{"compound": "CsBOS", "space_group": "R3m", "method": "r2SCAN+rVV10", "magnetic moment [μ_B/atom]": 0.00}
{"compound": "TlCsBr2", "space_group": "Amm2", "method": "r2SCAN with spin-orbit coupling", "spin splitting at the bottom of the conduction band with the r2SCAN meta-GGA [meV]": 351, "proportion of spin along one axis at the top of the valence band (r2SCAN meta-GGA) [%]": 50, "r²SCAN spin-splitting energy ΔE at the VBM [meV]": 12, "Rashba parameter at the VBM (r2SCAN) [eV Å]": 0.26, "valley splitting energy at the top of the valence band with the r2SCAN meta-GGA [meV]": 0.000}
{"compound": "Co2UPa", "space_group": "Pmma", "method": "r2SCAN meta-GGA", "ΔHf [eV atom⁻¹]": -0.08}
{"compound": "KICl", "space_group": "I4/mmm", "method": "r2SCAN+rVV10", "theoretical density [g/cc]": 3.10, "atomisation energy per atom [eV atom⁻¹]": 2.72}
{"compound": "Ba2GeSiO6", "space_group": "Cm", "method": "r2SCAN+rVV10", "theoretical density [g/cc]": 4.78, "energy relative to competing phases [meV/atom]": 26, "atomisation energy per atom [eV atom⁻¹]": 5.93}
{"compound": "Sr4N2Te", "space_group": "C2/m", "method": "r2SCAN meta-GGA", "magnetic moment [μ_B/atom]": 0.00}
{"compound": "Pt2SeS3", "space_group": "R-3m", "method": "r2SCAN+rVV10", "static relative permittivity": 12.9}
{"compound": "NiLiH", "space_group": "P4/mmm", "method": "r2SCAN meta-GGA", "mean atomic volume [Å³/atom]": 8.1}